Compound & Symmetry & Case & Method & Calculated E$_g$ [eV] & measured \\
\hline
chalcopyrite zinc tin nitride & No. 122 & -1% uniaxial strain along [001] & vdW-DF3-opt2 & 0.0 & - \\
triclinic AlGaMgS$_2$Te$_2$ & No. 1 & - & DSH & 3.2 & - \\
K3PS3 & R3m & - & AM05 & 2.7 & - \\
2H-tungsten diselenide & - & +4.5% shear strain between [11-20] and [0001] & DD-r2SCANH & 1.5 & unstrained WSe2 (layer-type, P63/mmc): band gap 1.2 eV \\
tetragonal CuLiO$_4$Sr$_2$ & No. 123 & - & PBEsol+DMFT & 1.4 & - \\
orthorhombic ClI$_4$K$_5$ & No. 71 & - & HSE06 & 4.9 & - \\
hexagonal Hf$_5$In & No. 189 & - & r2SCAN & 0.0 & - \\
tetragonal C$_4$Ca$_3$Fe$_4$La & No. 107 & -0.5% biaxial strain in the (100) plane & HISS & 0.0 & - \\
monoclinic MoN$_2$RuV$_2$ & No. 5 & - & PBEsol+DMFT & 0.0 & - \\
rhombohedral Lu$_2$MgO$_6$Ti & No. 148 & - & DD-RSH-CAM+SOC & 6.6 & - \\
trigonal Ge$_8$PbSi$_3$ & No. 156 & at 4 GPa & vdW-DF2 & 0.0 & - \\
BaSr4N2S2 & C2/m & - & HSE06 & 1.7 & - \\
cubic zinc hexafluorostannate & No. 225 & - & r2SCAN0 & 7.3 & - \\
orthorhombic AsLa$_2$N$_2$Ni$_4$P & No. 38 & - & LDA & 0.0 & - \\
monoclinic Mo$_3$S$_4$SeTe & No. 8 & - & r2SCANh & 1.4 & - \\
tetragonal CdCsLiTe$_2$ & No. 119 & - & RS-DDH & 2.5 & - \\